Simulation summary

Cd2TeSe (P-4m2) by WC (remark: doubtful: it includes the strain energy of another functional's geometry) => E_mix (ref. CdTe and CdSe, both F-43m) 13.78 meV atom⁻¹
ordered CdTe0.25Se0.75 (P-43m) by OFR2 => E_mix (ref. CdTe and CdSe, both F-43m) 11.07 meV atom⁻¹
Cd4Te3Se (P-43m) by LDA => E_mix (ref. CdTe and CdSe, both F-43m) 10.19 meV atom⁻¹